Computed values

We ran r2SCAN+rVV10 on BrPuS [Pmmn] and found that its electron effective mass m* is 7.80 m0.

We ran r2SCAN on NOZr6 [R32] and found that its imaginary part of the interband dielectric function at 3 eV is 14 and its imaginary part of the interband dielectric function at 5 eV is 7.9.

We ran r2SCAN+SOC on GaInS4Zn [I-4] and found that its Eg (r2SCAN+SOC) is 2.44 eV.

When Mg5Au4In [P4/mmm] is calculated with r2SCAN, the shortest Mg–Au distance is 2.80 Å and the shortest Mg–In distance is 3.17 Å.

When Ca2MgP3Pt7 [I-4m2] is calculated with r2SCAN, the worst-axis ρ0λ is 106 ×10⁻¹⁶ Ω m².

When C10H14ClN3O2 [Cc] is calculated with HSE06, the computed bandgap is 3.51 eV.

When Ir2Sr5Zn5 [C2/m] is calculated with r2SCAN, the mean Bader atomic volume of strontium is 21.5 Å^3, the mean Bader atomic volume of iridium is 32.3 Å^3 and the mean Bader atomic volume of zinc is 30.7 Å^3.

We ran r2SCAN on SrCaPd4In2 [P-6m2] (remark: metallic, and in good metals electrons carry most of the heat) and found that its bulk modulus divided by modulus of rigidity is 1.95, its longitudinal elastic wave velocity (vl) is 3.56 km/s, its transverse wave speed cT is 1.96 km/s, its Debye sound velocity vD is 2.19 km/s, its Debye temp. is 232 K and its minimum lattice thermal conductivity is 0.53 W/m-K.

We ran r2SCAN on AlGe3Hf2 [Amm2] and found that its color coordinate L* is 77, its color coordinate a* is -1, its CIE 1976 b* coordinate is 0.00 and its C* is 1.

When FeLi4O6Zn [C2] is calculated with r2SCAN+U shifted to the HSE06 gap, the computed excess of the optical onset over the energy gap is 0.04 eV, the direct-transition absorption onset at α = 10 × 10⁴ cm⁻¹ is 1.22 eV, the optical absorption coefficient for vertical transitions at a wavelength of 589 nm is 24 per μm and the limiting efficiency of a 0.5-micrometre-thick solar cell based on the direct absorption spectrum is 31.8 %.

We ran r2SCAN on BeTe [P42/mnm] and found that its shortest Be–Te distance is 2.43 Å.

We ran r2SCAN on MgNi2P [Pnma] and found that its reflectivity at 450 nm is 43 %, its reflectivity at 550 nm is 48 %, its reflectivity at 633 nm is 50 % and its reflectivity at 650 nm is 51 %.

We ran r2SCAN on Co5Al2SiB2 [P4/mbm] and found that its EFG tensor eigenvalue Vzz for Al is 1.49 ×10²¹ V/m², its (Vxx − Vyy)/Vzz at the Al site is 0.54, its absolute value of the nuclear quadrupole coupling constant of aluminum is 5.28 MHz, its highest zero-field quadrupole resonance frequency of the Al nuclei is 1.51 MHz, its EFG tensor eigenvalue Vzz for Si is 2.02 ×10²¹ V/m² and its (Vxx − Vyy)/Vzz at the Si site is 0.00.

We ran r2SCAN on F7Fr3Mg2 [I4/mmm] and found that its formation energy is -3.31 eV per atom.

We ran r2SCAN on B6Ta2TiV2 [Cmmm] and found that its absolute value of the nuclear quadrupole coupling constant of tantalum is 536 MHz, its highest zero-field quadrupole resonance frequency of the Ta nuclei is 114 MHz, its EFG tensor eigenvalue Vzz for V is 1.55 ×10²¹ V/m², its (Vxx − Vyy)/Vzz at the V site is 0.55, its absolute value of the nuclear quadrupole coupling constant of vanadium is 1.95 MHz and its highest zero-field quadrupole resonance frequency of the V nuclei is 0.405 MHz.

We ran r2SCAN on K3O2S2V [P21/c] and found that its average QTAIM charge of K is 0.84 e, its average QTAIM charge of V is 1.97 e, its average QTAIM charge of O is -1.06 e and its average QTAIM charge of S is -1.18 e.

We ran HSE06 on LaO4Y [Cm] and found that its computed bandgap is 5.52 eV.

When BeF6GdTl [P21/m] is calculated with r2SCAN, the μ_Gd is 6.87 μ_B.

When CaCu8Sb4 [I4/m] is calculated with r2SCAN, the Re εr at 633 nm wavelength is 3.8 and the imaginary part of the dielectric constant at a wavelength of 633 nm is 21.

We ran r2SCAN+rVV10 on KPSe5Ti [C2/m] and found that its normalized first moment of the occupied Se 4p projected density of states about the VBM is -2.10 eV.

We ran r2SCAN+rVV10 shifted to the HSE06 gap on Na3Ba2SrAs2P [Amm2] and found that its refractive index at 589 nm for light polarized along a is 3.29, its RI at 589 nm (along b) is 3.43 and its refractive index along the c axis at 589 nm is 3.41.

We ran r2SCAN on rock-salt YSe [Fm-3m] and found that its absorption cross section per unit volume of a small sphere in water from 400 to 700 nm is 56 μm²/μm³ and its absorption cross section per unit volume of a small sphere in water from 700 to 1350 nm is 4.0 μm²/μm³.

We ran r2SCAN on Co2PdZr8 [C2/m] and found that its imaginary part of the interband dielectric function at 3 eV is 18 and its imaginary part of the interband dielectric function at 5 eV is 10.

We ran r2SCAN+U on FO5V3 [Amm2] and found that its me* along b is 0.92 m0, its effective mass of electrons along the crystallographic a axis is 7.5 m0 and its effective electron mass in the c direction is 7.6 m0.